First-principles data

r2SCAN meta-GGA gives Eu3LiO4 in No. 62 a states at the Fermi level per eV per atom of its element (Eu 5d) of 0.046, a states at the Fermi level per eV per atom of its element (Eu 4f) of 3.12 and a states at the Fermi level per eV per atom of its element (O 2p) of 0.11.